Computed values

formula	space group	system	theory	remark	result	experiment
triclinic C₆F₈O₄	#2	under uniaxial strain of -1.5% in the [100] direction	r2SCAN+D3(BJ)	-	calculated direct band gap 3.477 eV	-
6H-Ba₄Ta₂O₉	#176	-	B1WC	-	calculated direct band gap 5.550 eV	-
CsCuC2	P4/mmm	-	DFT-HSE06	-	calculated direct band gap 2.976 eV; median of the optical transition energies 8.446 eV	-
Ca4Sn2S3O5	Pm	+1% biaxial strain in the (001) plane	PBE0-1/3	-	calculated direct band gap 3.174 eV	-
tetragonal Cd₂Be₃S₅	#119	-	DFT-r2SCAN	-	calculated direct band gap 2.906 eV	-
trigonal TlSnSbBr₆	#149	-	HSE12s	-	calculated direct band gap 2.721 eV; hole conductivity effective mass (directional harmonic mean) 0.621 mₑ	-
tetragonal Ge₂Sn₃ZnO₆	#99	at a pressure of 1 GPa	GW (G0W0@r2SCAN)	-	calculated direct band gap 1.796 eV	-
trigonal Sn₃S₅Se	#156	-	TM	-	calculated direct band gap 0.245 eV	-
CaBi2TiO6	R3	-	QSGW	-	calculated direct band gap 4.899 eV; median of the optical transition energies 7.935 eV	-
orthorhombic Rb₆O₂ClBr	#65	lattice fixed to that of K₆O₂ClBr	DFT-PBEsol	-	calculated direct band gap 0.691 eV	-
Y4HfTi3O14	R-3m	-	DFT-PBEsol	-	calculated direct band gap 2.942 eV	-
LiAl2NbO6	R3	-	DFT-r2SCAN	-	calculated direct band gap 3.993 eV	-
tetragonal Hg₃Zn₂S₅	#119	uniaxial ε_[001] = +1%, ε_⊥ = 0	DFT-PBEsol	-	calculated direct band gap 0.187 eV	-
stannite Cu2HgGeS4	I-42m	-1% biaxial strain in the (100) plane	HSE12+SOC	-	calculated direct band gap 1.585 eV; elastic strain energy 1.040 meV/atom; average of the two in-plane principal stresses (tension taken as positive) -0.831 GPa	unstrained Cu2HgGeS4 (high-temperature orthorhombic, Pmn21): band gap 1.6 eV
N2O	Pnma	at 4 GPa	GAM	-	calculated direct band gap 5.842 eV	-
trigonal In₂AlN₃	#156	uniaxial ε_[0001] = +1.5%, ε_⊥ = 0	HSE06@PBE	-	calculated direct band gap 1.189 eV	-
rhombohedral NaScTe₂	#166	lattice fixed to that of NaLuTe₂	DFT-HSE06	-	calculated direct band gap 2.257 eV	-
C4H5N3O2	P1	-2% uniaxial strain along [010]	rVV10	-	calculated direct band gap 2.005 eV	-
orthorhombic BaCaCdP₂	#36	-	DFT-HSE06	-	calculated direct band gap 1.761 eV; hole conductivity effective mass (directional harmonic mean) 0.329 mₑ	-
tetragonal AgZnPO₄	#82	-	DFT-HSE06	-	calculated direct band gap 4.412 eV	-
orthorhombic Pb₂Sn₂Se₃Te	#38	-	MS-PBEl	-	calculated direct band gap 0.589 eV	-
Cd2Hg2ZnSe3S2	Cm	-1% biaxial strain in the (100) plane	GW (G0W0@r2SCAN)	-	calculated direct band gap 0.857 eV	-
C6Br3F3	C2/c	-	HSE06+D3(BJ)	-	calculated direct band gap 4.063 eV	-
F	Cmce	-	HSE06+D3	-	calculated direct band gap 6.549 eV	-
trigonal HgGeTeO₆	#149	-	DFT-PBEsol	doubtful: two programs disagree under PBEsol	calculated direct band gap 1.290 eV	-
trigonal GaAlPAs	#156	biaxially strained by +3% in the (0001) plane	GW (G0W0@PBE)	-	calculated direct band gap 1.264 eV	-
rhombohedral Ga₂ScB₂N₅	#160	-	DFT-HSE06	-	calculated direct band gap 3.575 eV; median of the optical transition energies 9.086 eV	-
orthorhombic Hf₂TiGeO₈	#65	-	r2SCAN+rVV10	-	calculated direct band gap 2.099 eV	-
trigonal Ti₃S₅Te	#157	-	HSE06+D3(BJ)	doubtful	calculated direct band gap 0.847 eV	-
trigonal Cs₂NiTeO₆	#164	at a pressure of 8 GPa	DFT-HSE06	-	calculated direct band gap 3.392 eV	-
rhombohedral Hg₃ZnSTe₃	#160	+3.6% shear deformation between [112̄0] and [0001]	DFT-HSE06	-	calculated direct band gap 0.517 eV; elastic strain energy 1.600 meV/atom; shear stress τ 0.460 GPa	-
orthorhombic SNF₃	#62	at a pressure of 2 GPa	DFT-r2SCAN	-	calculated direct band gap 5.226 eV	-